Simulation summary

Within r2SCAN+rVV10, SiH(NMe2)3 adsorbed on Si(111), with one Cl on each top Si atom (molecular adsorption, coverage 0.87 nm⁻²) (remark: not checked against measurements; the gap nearly closes, so it's sensitive to the cell and method) is found to have an adsorption energy (negative if bound) of -0.48 eV.
Within RPBE//rev-vdW-DF2, Pt(CH₂CHCH₂)₂ adsorbed on Si-terminated PtSi(011) (axes b < a < c) with 5.7 I per nm² adsorbed beforehand (surface cell area 1.58 nm²) (remark: the same calculation in rev-vdW-DF2 missed its lab check on clean surfaces; the surface itself rearranges; the layer rearranges into a higher form than its reference, and a lower one may exist; an adsorbed state may be short-lived) is found to have an adsorption energy (negative if bound) of 2.56 eV and a change in adsorption energy from the clean surface (positive if weaker) of 4.97 eV.
Within r2SCAN+rVV10 in VASP, clean anatase TiO₂(001) with adsorbed HBr (molecular adsorption, coverage 0.78 nm⁻²) (remark: not checked against measurements; the real surface's reconstruction is left out; the surface is metastable, as it has a lower form; at best metastable, as a reacted form is lower in r2SCAN+rVV10; a bond of the surface opens) is found to have an adsorption energy (negative if bound) of -0.52 eV.
SiHCl3 adsorbed on Co/Si-terminated CoSi(100) precovered with 8.5 Cl per nm² (1.17 nm² cell) was studied in optB88-vdW//rev-vdW-DF2 (remark: the same calculation in rev-vdW-DF2 missed its lab check on clean surfaces; the surface itself rearranges), where its adsorption energy (negative if bound) equals -0.48 eV.
Within r2SCAN+rVV10//rev-vdW-DF2, Zn(C₂H₅)₂ on Zn/Rh(111) at an Zn precoverage of 15.9 atoms/nm² (surface cell area 1.01 nm²) (remark: the same calculation in rev-vdW-DF2 missed its lab check on clean surfaces; the slab's lower magnetic state isn't used) is found to have an adsorption energy (negative if bound) of -0.71 eV.
Within optB88-vdW//rev-vdW-DF2, Ru(CO)₅ on O/Ru(0001) at an O precoverage of 10.1 atoms/nm² (surface cell area 1.59 nm²) (remark: the same calculation in rev-vdW-DF2 missed its lab check on clean surfaces; an adsorbed state may be short-lived) is found to have an adsorption energy (negative if bound) of -2.18 eV.
Within optB88-vdW//rev-vdW-DF2, N₂ adsorbed on the Al/Cu-terminated (001) surface of η2-CuAl, indexed with b < c < a (remark: the same calculation in rev-vdW-DF2 missed its lab check) is found to have an adsorption energy (negative if bound) of -0.24 eV and a formation energy (against NH3(g) and H2(g)) of 1.30 eV.
Within r2SCAN+rVV10, O₂ on the fluorinated MgO(111) surface (bridging F, 13.1 per nm²) (molecular adsorption, coverage 1.09 nm⁻²) (remark: not checked against measurements) is found to have an adsorption energy (negative if bound) of -0.11 eV.
Rh(CH2CHCH2)(CO)2 adsorbed on Si-terminated MnP-type RhSi(011) (axes b < a < c) precovered with 3.8 CH2CHCH2 per nm² (surface cell area 1.58 nm²) was studied in optB88-vdW//rev-vdW-DF2 (remark: the same calculation in rev-vdW-DF2 missed its lab check on clean surfaces; the layer has a lower arrangement that the search missed), where its adsorption energy (negative if bound) equals -1.63 eV and its change in adsorption energy from the clean surface (positive if weaker) equals 1.11 eV.
Within rev-vdW-DF2, SiH3N(CH3)2 adsorbed on Si-terminated tetragonal MoSi2(112) precovered with 4.0 N(CH3)2 per nm² (1.24 nm² cell) (remark: this method missed its lab check on clean surfaces) is found to have an adsorption energy (negative if bound) of -0.37 eV.
PH₃ adsorbed on the Cu(100)-c(2×2)-Cl adlayer surface (θ_Cl = 0.5 ML, 4-fold hollow sites) (molecular adsorption, coverage 0.99 nm⁻²) was studied in rev-vdW-DF2 (remark: not checked against measurements), where its adsorption energy (negative if bound) equals -0.17 eV.
octafluorocyclobutane adsorbed on chlorinated monoclinic HfO2(-111), with 2.3 terminal Cl and 6.9 bridging Cl per nm² (molecular adsorption, coverage 0.76 nm⁻²) was studied in ωB97M-V//r2SCAN+rVV10 (remark: not checked against measurements), where its adsorption energy (negative if bound) equals -0.38 eV.
Si₂Cl₆ on alpha-cristobalite SiO₂(101) bearing 4.9 surface F per nm² (molecular adsorption, coverage 0.61 nm⁻²) was studied in r2SCAN+rVV10 (remark: not checked against measurements), where its adsorption energy (negative if bound) equals -0.49 eV.
Within r2SCAN+rVV10//rev-vdW-DF2, CH₃NCH₂ adsorbed on Si-terminated Mo₃Si(110) precovered with 11.8 O per nm² (surface cell area 1.35 nm²) (remark: the same calculation in rev-vdW-DF2 missed its lab check on clean surfaces; the surface itself rearranges; the layer rearranges into a higher form than its reference, and a lower one may exist; the layer has a lower arrangement that the search missed) is found to have an adsorption energy (negative if bound) of -2.65 eV.
Within r2SCAN+rVV10, InMe3 adsorbed on β-Si3N4(10-10) with 4.5 NH2 and 4.5 NH per nm² (molecular adsorption, coverage 0.76 nm⁻²) (remark: not checked against measurements) is found to have an adsorption energy (negative if bound) of -1.27 eV.
Within RPBE//rev-vdW-DF2, Al(CH₃)₂Cl adsorbed on the PF₃-precovered (3.2 nm⁻²), Al/Ni-terminated NiAl(110) surface (surface cell area 0.94 nm²) (remark: the same calculation in rev-vdW-DF2 missed its lab check on clean surfaces; it may split as it lands) is found to have an adsorption energy (negative if bound) of 0.74 eV and a change in adsorption energy from the clean surface (positive if weaker) of 0.99 eV.
AsH3 adsorbed on fluorinated bixbyite Y2O3(111), with 3.1 bridging F per nm² (coverage 0.52 per nm², intact) was studied in rev-vdW-DF2//r2SCAN+rVV10 (remark: not checked against measurements), where its adsorption energy (negative if bound) equals -0.44 eV.
Within RPBE-D3//r2SCAN+rVV10, Si₂H₆ adsorbed on the hydroxylated bixbyite In₂O₃ (111) surface (3.4 bridging OH nm⁻²) (molecular adsorption, coverage 0.56 nm⁻²) (remark: not checked against measurements; at best metastable, as a reacted form is lower in r2SCAN+rVV10; a bond of the surface opens) is found to have an adsorption energy (negative if bound) of -0.33 eV.
Ir(acac)(CO)2 adsorbed on Ir(211) precovered with 7.7 NH per nm² (1.82 nm² cell, acac: acetylacetonate) was studied in RPBE//rev-vdW-DF2 (remark: the same calculation in rev-vdW-DF2 missed its lab check on clean surfaces; it may split as it lands), where its adsorption energy (negative if bound) equals 0.88 eV and its change in adsorption energy from the clean surface (positive if weaker) equals 2.86 eV.
Within rev-vdW-DF2//r2SCAN+rVV10, Si2H6 adsorbed on GaN(0001), with NH2 on three in four of the top Ga atoms and NH3 on the rest (coverage 0.95 per nm², intact) (remark: not checked against measurements; the slab has an unscreened polarization field) is found to have an adsorption energy (negative if bound) of -0.28 eV.
adsorbed HF on ZrSi₂(021) (axes c < a < b) with Si termination was studied in RPBE//rev-vdW-DF2 (remark: the same calculation in rev-vdW-DF2 missed its lab check), where its adsorption energy (negative if bound) equals -0.14 eV.
Mo(CH2CHCH2)Cp(CO)2 adsorbed on Mo(321) precovered with 1.8 CH2CHCH2 per nm² (surface cell area 1.67 nm²) was studied in r2SCAN+rVV10//rev-vdW-DF2 (remark: the same calculation in rev-vdW-DF2 missed its lab check on clean surfaces; the layer rearranges into a higher form than its reference, and a lower one may exist; an adsorbate's ring lies on the surface, and has nearly left its metal; the search may have missed a lower arrangement of the layer), where its adsorption energy (negative if bound) equals -5.85 eV.
(CH3)2CHOH adsorbed on pristine Pd(111) (molecular adsorption, coverage 0.95 nm⁻²) was studied in vdW-DF2 (remark: the same calculation in r2SCAN+rVV10 missed its lab check), where its adsorption energy (negative if bound) equals -0.59 eV.
Cu(P(CH3)3)(acac) adsorbed on Al-terminated θ-CuAl2(001) precovered with 8.2 O per nm² (1.83 nm² cell, acac: acetylacetonate) was studied in RPBE//rev-vdW-DF2 (remark: the same calculation in rev-vdW-DF2 missed its lab check on clean surfaces; the surface itself rearranges; the layer rearranges into a lower form than its reference; it may split as it lands; the search may have missed a lower arrangement of the layer), where its adsorption energy (negative if bound) equals -1.14 eV.